At the r2SCAN level, interstitial Pd in C-type yttria (at the lowest point of the migration energy curve) (remark: not checked against measurements) shows a trace of the relaxation volume tensor for q = +2, E_F at the VBM of 10.1 Å³ and a relaxation volume in charge state +2 with the Fermi level at the conduction band minimum of 18.8 Å³.
According to RPBE, the vacancy–Cu complex (Va_Ta–Cu_Ta) in cubic tantalum carbide (at the lowest point of the migration energy curve) (remark: a rival form or path lies close; not checked against measurements) has a trace of the relaxation volume tensor of -2.9 Å³.
At the HSE06 level, the Be–B complex (Be_C–B_C) in diamond (carbon) (ground-state configuration in each charge state) shows a defect relaxation volume for q = 0 of 6.1 Å³, a biaxial strain coefficient of the defect formation energy ((001) plane, tensile positive), lowest value over all orientations, charge state 0 of -356 meV/%, a maximum dE_f/dε over defect orientations for biaxial tensile strain in the (001) plane, charge state 0 of -292 meV/%, a lowest slope of formation energy vs. tensile strain among defect orientations, uniaxial stress along [110], charge 0 of -250 meV/% and a highest slope of formation energy vs. tensile strain among defect orientations, uniaxial stress along [110], charge 0 of -102 meV/%.
At the r2SCAN level, interstitial Pt in hexagonal lanthana (at the lowest point of the migration energy curve) (remark: a rival form or path lies close; not checked against measurements) shows a trace of the relaxation volume tensor for q = +2, E_F at the VBM of 28.2 Å³ and a relaxation volume in charge state +2 with the Fermi level at the conduction band minimum of 28.8 Å³.
According to r2SCAN, the vacancy–N complex (Va_La–N_O) in rhombohedral LAO (ground-state configuration in each charge state) (remark: rough, as the host's stress is far from linear; not checked against measurements) has a trace of the relaxation volume tensor for q = +2, E_F at the VBM of 6.2 Å³, a relaxation volume in charge state +2 with the Fermi level at the conduction band minimum of 4.3 Å³, a strain derivative of the defect formation energy, dE_f/dε, for biaxial tension in the (001) plane, q = +2, E_F at the VBM of -143 meV/%, a strain sensitivity of the defect formation energy under [100] uniaxial tensile stress, signed minimum over orientations (q = +2, Fermi level at VBM) of -116 meV/% and a maximum strain derivative of the defect formation energy over orientations, uniaxial tension along [100], charge state +2, Fermi level at the VBM of 27 meV/%.
At the HSE06 level, the S–N complex (S_O–N_O) in beta-gallium(III) oxide [C2/m] (ground-state configuration in each charge state) (remark: not checked against measurements) shows a trace of the relaxation volume tensor for q = -1, E_F at the VBM of 14.1 Å³, a relaxation volume in charge state -1 with the Fermi level at the conduction band minimum of 6.7 Å³, a strain derivative of the defect formation energy, dE_f/dε, for biaxial tension in the (001) plane, q = -1, E_F at the VBM of -161 meV/% and a formation energy change per unit tensile strain under [100] uniaxial stress, q = -1, E_F at the valence band maximum of -26 meV/%.
According to r2SCAN, the vacancy–Mg complex (Va_O–Mg_Al) in theta-aluminum oxide (ground-state configuration in each charge state) (remark: not checked against measurements) has a trace of the relaxation volume tensor for q = +1, E_F at the VBM of 5.2 Å³, a relaxation volume in charge state +1 with the Fermi level at the conduction band minimum of 12.4 Å³, a strain derivative of the defect formation energy, dE_f/dε, for biaxial tension in the (001) plane, q = +1, E_F at the VBM of -20 meV/% and a formation energy change per unit tensile strain under [100] uniaxial stress, q = +1, E_F at the valence band maximum of 4 meV/%.
At the HSEsol level, the In–F complex (In_Hf–F_O) in monoclinic hafnia (ground-state configuration in each charge state) (remark: not checked against measurements) shows a trace of the relaxation volume tensor for q = -2, E_F at the VBM of 10.7 Å³, a relaxation volume in charge state -2 with the Fermi level at the conduction band minimum of 7.0 Å³, a strain derivative of the defect formation energy, dE_f/dε, for biaxial tension in the (001) plane, q = -2, E_F at the VBM of 0 meV/% and a formation energy change per unit tensile strain under [100] uniaxial stress, q = -2, E_F at the valence band maximum of -70 meV/%.
According to HSE06, Al on Si's site next to As on Si's site in alpha-quartz SiO2 [P3221] (in its lowest form at each charge) (remark: not checked against measurements) has a defect relaxation volume for q = 0 of 3.0 Å³, a dE_f/dε for biaxial strain in the (001) plane, tension positive, q = 0 of -11 meV/%, a lowest slope of formation energy vs. tensile strain among defect orientations, uniaxial stress along [100], charge 0 of -20 meV/% and a highest slope of formation energy vs. tensile strain among defect orientations, uniaxial stress along [100], charge 0 of 16 meV/%.
According to PBEsol, interstitial Fe in cubic magnesium oxide [Fm-3m] (at the lowest point of the migration energy curve) (remark: a rival form or path lies close; not checked against measurements) has a trace of the relaxation volume tensor for q = +2, E_F at the VBM of 25.6 Å³ and a relaxation volume in charge state +2 with the Fermi level at the conduction band minimum of 45.1 Å³.
At the r2SCAN level, Ag on Si's site in 3C-SiC [F-43m] (in its lowest form at each charge) (remark: not checked against measurements) shows a trace of the relaxation volume tensor for q = +1, E_F at the VBM of 8.1 Å³, a relaxation volume in charge state +1 with the Fermi level at the conduction band minimum of 7.6 Å³, a strain derivative of the defect formation energy, dE_f/dε, for biaxial tension in the (001) plane, q = +1, E_F at the VBM of -155 meV/%, a strain sensitivity of the defect formation energy under [110] uniaxial tensile stress, signed minimum over orientations (q = +1, Fermi level at VBM) of -105 meV/% and a maximum strain derivative of the defect formation energy over orientations, uniaxial tension along [110], charge state +1, Fermi level at the VBM of -59 meV/%.
According to r2SCAN, Bi on Si's site next to interstitial N in diamond cubic Si [Fd-3m] (in its lowest form at each charge) has a trace of the relaxation volume tensor for q = +1, E_F at the VBM of 22.8 Å³, a relaxation volume in charge state +1 with the Fermi level at the conduction band minimum of 19.9 Å³, a lowest (most negative or least positive) strain derivative of the formation energy among defect orientations, (001) biaxial tension, charge state +1, Fermi level at the valence band maximum of -239 meV/%, a maximum dE_f/dε over defect orientations for biaxial tensile strain in the (001) plane, q = +1, E_F at the VBM of -46 meV/%, a strain sensitivity of the defect formation energy under [110] uniaxial tensile stress, signed minimum over orientations (q = +1, Fermi level at VBM) of -136 meV/% and a maximum strain derivative of the defect formation energy over orientations, uniaxial tension along [110], charge state +1, Fermi level at the VBM of 11 meV/%.
According to DD-r2SCAN, a Mo atom occupying a Ga lattice site in zinc blende gallium phosphide (ground-state configuration in each charge state) (remark: not checked against measurements) has a trace of the relaxation volume tensor for q = +1, E_F at the VBM of 4.7 Å³, a relaxation volume in charge state +1 with the Fermi level at the conduction band minimum of 1.8 Å³, a strain derivative of the defect formation energy, dE_f/dε, for biaxial tension in the (001) plane, q = +1, E_F at the VBM of -30 meV/% and a formation energy change per unit tensile strain under [110] uniaxial stress, q = +1, E_F at the valence band maximum of -15 meV/%.
According to HSE06, the H–vacancy complex (H_i–Va_O) in cubic copper(I) oxide [Pn-3m] (ground-state configuration in each charge state) (remark: not checked against measurements) has a trace of the relaxation volume tensor for q = -1, E_F at the VBM of -15.4 Å³, a relaxation volume in charge state -1 with the Fermi level at the conduction band minimum of -19.2 Å³, a lowest (most negative or least positive) strain derivative of the formation energy among defect orientations, (001) biaxial tension, charge state -1, Fermi level at the valence band maximum of 20 meV/%, a maximum dE_f/dε over defect orientations for biaxial tensile strain in the (001) plane, q = -1, E_F at the VBM of 58 meV/%, a strain sensitivity of the defect formation energy under [110] uniaxial tensile stress, signed minimum over orientations (q = -1, Fermi level at VBM) of 7 meV/% and a maximum strain derivative of the defect formation energy over orientations, uniaxial tension along [110], charge state -1, Fermi level at the VBM of 30 meV/%.
At the PBEsol level, the vacancy–N complex (Va_P–N_P) in cubic indium phosphide [F-43m] (at the lowest point of the migration energy curve) (remark: a rival form or path lies close; the same calculation in r2SCAN missed its lab check) shows a trace of the relaxation volume tensor for q = -1, E_F at the VBM of -49.6 Å³ and a relaxation volume in charge state -1 with the Fermi level at the conduction band minimum of -62.5 Å³.
At the HSE06 level, the S–C complex (S_Ge–C_Ge) in diamond-cubic germanium [Fd-3m] (ground-state configuration in each charge state) shows a defect relaxation volume for q = 0 of -18.2 Å³, a dE_f/dε for biaxial strain in the (001) plane, tension positive, q = 0 of 107 meV/%, a lowest slope of formation energy vs. tensile strain among defect orientations, uniaxial stress along [110], charge 0 of -16 meV/% and a highest slope of formation energy vs. tensile strain among defect orientations, uniaxial stress along [110], charge 0 of 121 meV/%.